First-principles data

Task: estimate the hybrid DFT (HSE06) result for the (0001) face of Mo2S4Se2W in P3m1 (outermost layer Se, subsurface Mo, Se, S and Mo, from the bulk band edges).
Answer: electron affinity 4.4 eV

Q: What does DFT (r2SCAN) give for the (101) face of Ag2GeHgS4 in I-42m (outermost layer a half layer of Hg, subsurface S, from the bulk band edges)?
A: The electron affinity is 5.1 eV.

Q: What does hybrid DFT (HSE06) give for the (101) face of ordered ZnSn0.5Si0.5P2 in I-4 (outermost layer P, subsurface Zn, from the bulk band edges)?
A: The electron affinity is 3.6 eV.

Task: estimate the hybrid DFT (HSE06) result for the (10-12) face of chromium dinitride in P6_3/mmc (outermost layer CrN2, subsurface CrN2, from the bulk band edges).
Answer: electron affinity 4.2 eV

Task: estimate the DFT (r2SCAN) result for the (100) face of silver diphosphide in P2_1/c (outermost layer Ag, subsurface P, from the bulk band edges).
Answer: electron affinity 3.0 eV

Task: estimate the hybrid DFT (HSE06) result for the (100) face of Ba5Fe4S11 in Pmn2_1 (outermost layer S, subsurface Ba and BaS, from the bulk band edges).
Answer: electron affinity 2.7 eV

Q: What does hybrid DFT (HSE06) give for the (100) face of BWO in Aea2 (outermost layer a half layer of O, subsurface O, Bi, W, Bi, O and 4 O, from the bulk band edges)?
A: The electron affinity is 4.2 eV.

Task: estimate the hybrid DFT (HSE06) result for the (010) face of As4Ba3 in Fdd2 (outermost layer BaAs, subsurface BaAs2, from the bulk band edges).
Answer: electron affinity 2.5 eV

Task: estimate the r2SCAN+U result for the (01-12) face of Ba3Mn2O9Pt in R-3m (outermost layer a half layer of O, subsurface Ba, from the bulk band edges).
Answer: electron affinity 2.8 eV

Task: estimate the hybrid DFT (HSE06) result for the (010) face of Ce2Cl3N in Ibam (outermost layer Cl, subsurface Ce, from the bulk band edges).
Answer: electron affinity 2.5 eV

Task: estimate the hybrid DFT (HSE06) result for the (100) face of chromium(IV) fluoride in C2/c (outermost layer F, subsurface F and CrF, from the bulk band edges).
Answer: electron affinity 7.6 eV

Q: What does hybrid DFT (HSE06) give for the (001) face of copper(II) hexafluoroantimonate in P-1 (outermost layer F, subsurface F and SbF, from the bulk band edges)?
A: The electron affinity is 6.7 eV.

Q: What does r2SCAN+rVV10 give for the (100) face of Br2Hg2S2Sn in P2_1/c (outermost layer Br, subsurface SnS, from the bulk band edges)?
A: The electron affinity is 3.8 eV.

Q: What does r2SCAN+rVV10 give for the (10-2) surface of YScTe3 in P21/m (ending in Te over YTe, Sc and Te, from the bulk band edges)?
A: The electron affinity is 5.2 eV.

Q: What does hybrid DFT (HSE06) give for the (001) face of perovskite barium zirconium trisulfide in Pnma (outermost layer 2 S, subsurface S, from the bulk band edges)?
A: The electron affinity is 4.8 eV.

Task: estimate the hybrid DFT (HSE06) result for the (0001) surface of NaNdS2 in R-3m (ending in half a plane of Na over S, from the bulk band edges) (remark: 4f levels left out).
Answer: electron affinity 1.1 eV